Task: estimate the r2SCAN+rVV10 result for trigonal Pa$_2$SnO$_6$ (P$\bar{3}$1m, no. 162).
Answer: density 7.67 g/cm³ and cohesive energy 6.92 eV/atom

Task: estimate the r2SCAN meta-GGA result for TlScO2 (Pmmn).
Answer: density 7.32 g/cm³, energy above competing phases 72 meV/atom and cohesive energy 5.54 eV/atom

Task: estimate the r2SCAN meta-GGA result for tetragonal AuAlS$_2$ (I$\bar{4}$2d, no. 122).
Answer: density 5.74 g/cm³, energy above competing phases 146 meV/atom and cohesive energy 3.94 eV/atom

Task: estimate the DFT (PBEsol) result for hexagonal Ti$_2$NbGeC$_2$ (P6$_3$/mmc, no. 194).
Answer: density 6.38 g/cm³ and states at Fermi level 0.33 per eV per atom

Q: What does r2SCAN meta-GGA give for Ba2BiNbO6 (Fm-3m)?
A: The density is 7.01 g/cm³, the energy above competing phases is 38 meV/atom and the cohesive energy is 5.66 eV/atom.

Q: What does r2SCAN meta-GGA give for tetragonal NaSrNi$_2$N$_2$ (P4/mmm, no. 123)?
A: The density is 4.37 g/cm³, the energy above competing phases is 48 meV/atom, the cohesive energy is 3.97 eV/atom and the states at Fermi level is 0.35 per eV per atom.

Task: estimate the r2SCAN meta-GGA result for MnFeCoGe (F-43m).
Answer: density 8.82 g/cm³, energy above competing phases 129 meV/atom, cohesive energy 4.20 eV/atom and states at Fermi level 0.48 per eV per atom

Q: What does r2SCAN+rVV10 give for rhombohedral Ge$_6$Si (R$\bar{3}$, no. 148)?
A: The density is 4.96 g/cm³, the energy above competing phases is 4 meV/atom and the cohesive energy is 4.17 eV/atom.

Task: estimate the r2SCAN meta-GGA result for monoclinic Si$_7$O$_{13}$ (P2$_1$, no. 4).
Answer: density 2.17 g/cm³, energy above competing phases 44 meV/atom and cohesive energy 6.38 eV/atom

Q: What does DFT (PBE) give for trigonal LiCoTe$_2$ (P$\bar{3}$m1, no. 164)?
A: The density is 6.51 g/cm³, the energy above competing phases is 77 meV/atom, the cohesive energy is 3.29 eV/atom and the states at Fermi level is 0.40 per eV per atom.

Q: What does r2SCAN meta-GGA give for CaLaNiN (Cmcm)?
A: The density is 5.29 g/cm³, the energy above competing phases is 64 meV/atom, the cohesive energy is 4.62 eV/atom and the states at Fermi level is 0.38 per eV per atom.

Q: What does r2SCAN meta-GGA give for tetragonal Pt$_4$Zn$_2$Si (P4/mmm, no. 123)?
A: The density is 15.07 g/cm³, the energy above competing phases is 46 meV/atom, the cohesive energy is 4.98 eV/atom and the states at Fermi level is 0.22 per eV per atom.

Task: estimate the r2SCAN+rVV10 result for tetragonal SnP$_2$O$_4$F$_5$ (P4/nnc, no. 126).
Answer: density 3.02 g/cm³, energy above competing phases 35 meV/atom and cohesive energy 4.72 eV/atom

Q: What does r2SCAN+U give for monoclinic Li$_3$NiMnO$_5$ (C2/m, no. 12)?
A: The density is 4.30 g/cm³ and the energy above competing phases is 17 meV/atom.

Q: What does r2SCAN+rVV10 give for PtZnSn (Pnma)?
A: The density is 12.00 g/cm³, the energy above competing phases is 71 meV/atom, the cohesive energy is 4.19 eV/atom and the states at Fermi level is 0.37 per eV per atom.

Task: estimate the r2SCAN meta-GGA result for rhombohedral BeZn$_2$AsP (R3m, no. 160).
Answer: density 4.56 g/cm³, energy above competing phases 84 meV/atom, cohesive energy 2.78 eV/atom and states at Fermi level 0.10 per eV per atom

Task: estimate the optB86b-vdW result for orthorhombic Na$_5$Bi$_4$Te (Pmmm, no. 47).
Answer: density 5.90 g/cm³ and states at Fermi level 0.399 per eV per atom

Q: What does r2SCAN meta-GGA give for trigonal KNaSO$_4$ (P3, no. 143)?
A: The density is 2.71 g/cm³, the energy above competing phases is 8 meV/atom and the cohesive energy is 4.32 eV/atom.

Task: estimate the r2SCAN meta-GGA result for Cs3AgP4O12 (P1).
Answer: density 3.78 g/cm³, energy above competing phases 13 meV/atom and cohesive energy 4.88 eV/atom

Task: estimate the r2SCAN+rVV10 result for monoclinic Zn$_3$PoBr$_4$ (Cm, no. 8).
Answer: density 5.08 g/cm³, energy above competing phases 58 meV/atom and cohesive energy 2.45 eV/atom

Q: What does r2SCAN meta-GGA give for orthorhombic NaMo$_2$S$_4$ (Pnnm, no. 58)?
A: The density is 4.21 g/cm³, the energy above competing phases is 93 meV/atom, the cohesive energy is 4.39 eV/atom and the states at Fermi level is 0.58 per eV per atom.

Q: What does DFT (PBEsol) give for tetragonal Ca$_2$Pd (I4/mmm, no. 139)?
A: The density is 3.78 g/cm³ and the states at Fermi level is 0.58 per eV per atom.

Q: What does r2SCAN meta-GGA give for Zr2Nb6C7 (P4332)?
A: The density is 7.28 g/cm³, the energy above competing phases is 2 meV/atom, the cohesive energy is 7.68 eV/atom and the states at Fermi level is 0.26 per eV per atom.

Task: estimate the r2SCAN meta-GGA result for cubic IrGaGe (F$\bar{4}$3m, no. 216).
Answer: density 10.83 g/cm³, cohesive energy 4.91 eV/atom and states at Fermi level 0.554 per eV per atom

Q: What does r2SCAN+rVV10 give for Mg2NiPtSb2 (P-4m2)?
A: The density is 7.81 g/cm³, the energy above competing phases is 1 meV/atom, the cohesive energy is 3.97 eV/atom and the states at Fermi level is 0.37 per eV per atom.

Q: What does r2SCAN+rVV10 give for (H3O)H2OF (C2/m)?
A: The density is 1.56 g/cm³ and the cohesive energy is 3.49 eV/atom.

Task: estimate the r2SCAN+U result for BeMnF4 (I-42m).
Answer: density 3.72 g/cm³ and energy above competing phases 60 meV/atom

Q: What does r2SCAN+rVV10 give for HgBi2P2 (C2/m)?
A: The density is 8.33 g/cm³, the energy above competing phases is 128 meV/atom, the cohesive energy is 2.46 eV/atom and the states at Fermi level is 0.13 per eV per atom.

Q: What does r2SCAN+rVV10 give for LuInS2 (R-3m)?
A: The density is 6.09 g/cm³, the energy above competing phases is 51 meV/atom and the cohesive energy is 4.93 eV/atom.

Task: estimate the r2SCAN meta-GGA result for cubic YAu$_2$Cd (Fm$\bar{3}$m, no. 225).
Answer: density 11.89 g/cm³, energy above competing phases -25 meV/atom, cohesive energy 3.73 eV/atom and states at Fermi level 0.48 per eV per atom

Q: What does DFT (PBE) give for orthorhombic Ba$_2$PdZn (Amm2, no. 38)?
A: The density is 5.36 g/cm³, the energy above competing phases is -24 meV/atom, the cohesive energy is 2.56 eV/atom and the states at Fermi level is 0.73 per eV per atom.

Task: estimate the r2SCAN+rVV10 result for monoclinic InSbTe$_3$ (P2$_1$/m, no. 11).
Answer: density 6.40 g/cm³, cohesive energy 2.85 eV/atom and states at Fermi level 0.042 per eV per atom